DFT results

| formula | space group | method | vibrational free energy F_vib at T = 50 K [meV per atom] | vibrational free energy F_vib at T = 100 K [meV per atom] | vibrational free energy F_vib at T = 200 K [meV per atom] | vibrational free energy F_vib at T = 298 K [meV per atom] | vibrational free energy F_vib at T = 600 K [meV per atom] | vibrational free energy F_vib at T = 1000 K [meV per atom] |
|---|---|---|---|---|---|---|---|---|
| Ba3Si2B6O16 | P-1 | r2SCAN | 105 | 104 | 97 | 85 | 19 | -118 |
| Al(SO4)F | C2/c | r2SCAN | 99 | 98 | 93 | 82 | 17 | -119 |
| orthorhombic Sr3Ru2O7 (SRO327) | Ccce | r2SCAN | 54 | 52 | 40 | 20 | -81 | -271 |
| orthorhombic LaNiSn | Pnma | r2SCAN | 21 | 15 | -12 | -49 | -210 | -482 |
| SrAlO(BO3) | Pccn | r2SCAN | 93 | 91 | 83 | 68 | -8 | -160 |
| orthorhombic La2Ta3O8S2 | Pnnm | r2SCAN | 59 | 57 | 46 | 26 | -71 | -256 |
| hexagonal HoPtSn | P-62m | r2SCAN | 19 | 13 | -14 | -53 | -217 | -494 |
| monoclinic VO(OH)2 (oxovanadium(IV) hydroxide) | C2/c | r2SCAN+U+rVV10 | 155 | 155 | 150 | 141 | 87 | -30 |
| monoclinic Sr2HoMoO6 | P2_1/c | r2SCAN+U | 55 | 53 | 40 | 20 | -82 | -273 |
| BeSnN2 | Pna21 | r2SCAN | 88 | 87 | 81 | 70 | 5 | -134 |
| triclinic CsSnS3 | P-1 | r2SCAN+rVV10 | 31 | 25 | 2 | -31 | -177 | -429 |
| rhombohedral Sb4Se3 | R-3m | r2SCAN+rVV10 | 18 | 10 | -20 | -61 | -233 | -522 |
| AgSbTeO6 | P-31c | r2SCAN | 68 | 66 | 55 | 37 | -54 | -228 |
| orthorhombic AlCrSe3 | Pnma | r2SCAN | 37 | 33 | 16 | -11 | -137 | -362 |
| orthorhombic MgBeTe2 | Pmn2_1 | r2SCAN+rVV10 | 39 | 34 | 15 | -14 | -144 | -374 |
| orthorhombic LuFeO3 | Pnma | r2SCAN+U | 62 | 60 | 50 | 33 | -57 | -233 |